formula; symmetry; case; method; remark; result
Li2HfF6; #162; -; PBE; without LO-TO splitting; highest phonon wavenumber at q = 0 (without LO–TO splitting) 573 cm^-1
Hf2ZrTiO8; #21; +3.6% (001) biaxial strain, out-of-plane dimension fixed; HSE06+D3(BJ)-ATM; -; calculated band gap Eg 4.4 eV